{"compound": "HfMo2N3", "space_group": "P6322, No. 182", "system": "point defect V(Mo)^0 (site 2 of 2), 36 atoms per supercell", "method": "r²SCAN+D3(BJ)", "average DOS within approximately ±0.4 eV of the Fermi level [states/eV per atom]": 0.371}
{"compound": "MoRu5", "space_group": "Amm2, No. 38", "system": "point defect Nb(Mo), 1 out of 6", "method": "HSE", "average DOS within approximately ±0.4 eV of the Fermi level [states/eV per atom]": 0.668}
{"compound": "MgIn5Se8", "space_group": "I-4m2, No. 119", "system": "point defect V(In)^0 (4-fold site), 28 atoms per supercell", "method": "LDA", "average DOS within approximately ±0.4 eV of the Fermi level [states/eV per atom]": 0.535}
{"compound": "TaMoS3Se", "space_group": "Pmc21", "method": "LDA", "average DOS within approximately ±0.4 eV of the Fermi level [states/eV per atom]": 0.491}
{"compound": "FePt3Ni3", "space_group": "Cm, No. 8", "method": "r²SCAN", "average DOS within approximately ±0.4 eV of the Fermi level [states/eV per atom]": 0.885, "electron spin polarization in an energy window around E_F [%]": -57.55, "highest spin moment of any atom [μ_B]": 3.168}
{"compound": "PdPtNi2Ge2", "space_group": "P4mm, No. 99", "system": "point defect Cu(Pd), 1 out of 4", "method": "TM", "average DOS within approximately ±0.4 eV of the Fermi level [states/eV per atom]": 0.298}
{"compound": "MoN", "space_group": "P31c, No. 159", "system": "point defect Na(Mo) (site 1 of 2), 1 out of 16", "method": "GGA-PBEsol", "average DOS within approximately ±0.4 eV of the Fermi level [states/eV per atom]": 0.430}
{"compound": "Co3PtAl4", "space_group": "P4/mmm, No. 123", "system": "point defect Zn(Al), 1 out of 16", "method": "r²SCAN", "average DOS within approximately ±0.4 eV of the Fermi level [states/eV per atom]": 0.453}
{"compound": "anti-NiAs-type NbN", "method": "HSE", "average DOS within approximately ±0.4 eV of the Fermi level [states/eV per atom]": 0.140}
{"compound": "Ba3Ga2", "space_group": "P4/mbm, No. 127", "system": "point defect V(Ba)^0 (4-fold site), 30 atoms per supercell", "method": "r²SCAN", "average DOS within approximately ±0.4 eV of the Fermi level [states/eV per atom]": 1.111}
{"compound": "Y8RuCu2", "space_group": "C2/m, No. 12", "method": "GGA-PBEsol", "average DOS within approximately ±0.4 eV of the Fermi level [states/eV per atom]": 0.857, "arithmetic mean of the Voigt and Reuss shear moduli [GPa]": 23.57, "VRH Young's modulus [GPa]": 62.52, "polycrystalline Poisson's ratio ν (Hill average)": 0.326, "isotropic aggregate V_P [km/s]": 3.982, "transverse elastic wave velocity in the polycrystal [km/s]": 2.023}
{"compound": "ScCu2Al3", "space_group": "P6/mmm, No. 191", "system": "point defect Sc(Cu)^0, 36 atoms per supercell", "method": "OFR2", "average DOS within approximately ±0.4 eV of the Fermi level [states/eV per atom]": 0.403}
{"compound": "CaZnGe", "space_group": "P63/mmc", "system": "neutral Zn-on-Ge antisite, 24-atom cell", "method": "GGA-PBEsol", "average DOS within approximately ±0.4 eV of the Fermi level [states/eV per atom]": 0.294}
{"compound": "TiNbN2", "space_group": "P2/m", "system": "neutral Ti vacancy (site 1 of 2), 24-atom cell", "method": "r²SCAN", "average DOS within approximately ±0.4 eV of the Fermi level [states/eV per atom]": 0.402}
{"compound": "Ta6W5Al", "space_group": "C2/m, No. 12", "method": "HISS", "average DOS within approximately ±0.4 eV of the Fermi level [states/eV per atom]": 0.580}
{"compound": "Ti2Sn", "space_group": "P63/mmc, No. 194", "system": "point defect Mg(Ti) (11-fold site), 1 out of 24", "method": "r²SCAN+SOC", "average DOS within approximately ±0.4 eV of the Fermi level [states/eV per atom]": 0.834}
{"compound": "Hf4Mn3Ir", "space_group": "Pmmm, No. 47", "method": "HISS", "remark": "doubtful: the cells may be in different spin or electronic states, so their differences needn't come from the stated change", "average DOS within approximately ±0.4 eV of the Fermi level [states/eV per atom]": 0.256, "electron spin polarization in an energy window around E_F [%]": -10.87, "highest spin moment of any atom [μ_B]": 1.273}
{"compound": "SrPd2Ga", "space_group": "P63/mmc, No. 194", "system": "point defect V(Sr)^0, 32 atoms per supercell", "method": "HSE", "average DOS within approximately ±0.4 eV of the Fermi level [states/eV per atom]": 0.368}
{"compound": "Heusler Co2MnGa", "system": "point defect Pt(Ga), 1 out of 8", "method": "r²SCAN", "average DOS within approximately ±0.4 eV of the Fermi level [states/eV per atom]": 0.751, "electron spin polarization in an energy window around E_F [%]": -11.30, "total spin magnetic moment of the cell [μ_B]": 42.12, "highest spin moment of any atom [μ_B]": 3.202}
{"compound": "enargite Cu3AsS4", "system": "point defect Pb(Cu) (site 1 of 2), 1 out of 12", "method": "GGA-PBEsol", "average DOS within approximately ±0.4 eV of the Fermi level [states/eV per atom]": 0.247}
{"compound": "Nb2MoN3", "space_group": "P-6m2, No. 187", "system": "point defect Mo(Nb)^0 (site 2 of 3), 48 atoms per supercell", "method": "GGA-PBEsol", "average DOS within approximately ±0.4 eV of the Fermi level [states/eV per atom]": 0.433}
{"compound": "Mg8LaZn4", "space_group": "C2/m, No. 12", "system": "point defect Al(Mg) (12-fold site), 1 out of 16", "method": "rev-vdW-DF2", "average DOS within approximately ±0.4 eV of the Fermi level [states/eV per atom]": 0.371}
{"compound": "TiPt8", "space_group": "I4/mmm, No. 139", "system": "point defect Au(Ti), 12.5% Au-doped", "method": "r²SCAN", "average DOS within approximately ±0.4 eV of the Fermi level [states/eV per atom]": 0.863}
{"compound": "La2RuAgC", "space_group": "P4/mmm", "system": "Mg substituting for Ag, 1 in 6", "method": "r²SCAN-L", "average DOS within approximately ±0.4 eV of the Fermi level [states/eV per atom]": 0.540}